Simulation summary

SevenNet-l3i5 (machine-learned potential) run on ordered In0.5Ga0.5As0.625Sb0.375 (space group Amm2), tellurium incorporated on the antimony sublattice (site 2 of 2), 1 out of 6 finished: energy of substitution = -0.14 eV
r2SCAN run on Zr3Au2Zn4 (space group C2/m), (001) surface, 7.0 Å film finished: vacuum work function = 4.12 eV
r2SCAN+D4 run on Au5In (space group P2/m), neutral gold vacancy (site 2 of 3), 36-atom cell, Au-rich growth conditions finished: defect formation enthalpy ΔHf = 0.34 eV
LDA run on Zr2TeSe (space group Amm2) (remark: doubtful: it includes the strain energy of another functional's geometry) finished: mixing energy relative to ZrTe and ZrSe in the P63/mmc structure = 42.59 meV/atom
PBEsol run on CGe8Sn (space group R3m) finished: average volume per atom = 21.7 Å^3/atom
PET-OMat-S (machine-learned potential) run on MgN4Ta2 (space group Cmcm), neutral nitrogen vacancy (next to 4 Ta), pure-element reservoirs, 42-atom supercell finished: defect formation enthalpy ΔHf = 2.40 eV
r2SCAN run on powellite (calcium molybdenum oxide) finished: arithmetic mean of the Voigt and Reuss shear moduli = 41.17 GPa, Hill-averaged Young's modulus = 106.3 GPa, C11 = 151.5 GPa, C12 = 66.25 GPa, C13 = 49.98 GPa, C33 = 133.6 GPa; vs experimental value: shear modulus = 40 GPa (tetragonal, single crystal, 298 K, Hill average of single-crystal constants, adiabatic, ultrasonic pulse), Young's modulus = 103 GPa, C11 = 144.7 GPa (single crystal), C12 = 66.4 GPa (single crystal), C13 = 44.6 GPa (single crystal), C33 = 127 GPa (powellite, single crystal, 298 K)
r2SCAN+rVV10 run on ZrSiS4 (space group P2/m) finished: average volume per atom = 20.7 Å^3/atom